Simulation summary

crystal	space group	case	method	remark	result
Ti2TaN3	P-3m1	-	SCAN	-	density of states within about 0.4 eV of the Fermi level 0.409 states/eV per atom
Zr2SSe2Te	P3m1	I substituting for Te (site 2 of 2), 1 in 8	r2SCAN+D3(BJ)	-	density of states within about 0.4 eV of the Fermi level 0.317 states/eV per atom
Mo3 S8 V1	P-6m2	-	LDA (VWN)	-	density of states within about 0.4 eV of the Fermi level 0.209 states/eV per atom; largest spin moment on one atom 0.004 μB
Pt1 Se3 Te1 Ti1	-	sheet	LDA	doubtful	density of states within about 0.4 eV of the Fermi level 0.245 states/eV per atom
A15 Nb$_{3}$Ge	-	-	rSCAN	-	density of states within about 0.4 eV of the Fermi level 1.073 states/eV per atom
Ni2 S2 Tl1	I4/mmm	nickel-site iron (FeNi), substituted fraction x = 1/10	GGA-PBEsol	-	density of states within about 0.4 eV of the Fermi level 0.883 states/eV per atom; spin polarisation near the Fermi level 3.03 %; net spin moment of the cell 1.846 μB; largest spin moment on one atom 1.919 μB
In3 P1 Sb2	P3m1	neutral indium-on-antimony antisite defect (InSb) (site 1 of 2), 24-atom simulation cell	GGA-PBEsol	-	density of states within about 0.4 eV of the Fermi level 0.182 states/eV per atom
Pt5 S1 Se5 Te4	Cm	platinum-site antimony (SbPt) (next to 2 Se and 4 Te), 10% Sb-doped	PBE+D3(BJ)	-	density of states within about 0.4 eV of the Fermi level 0.334 states/eV per atom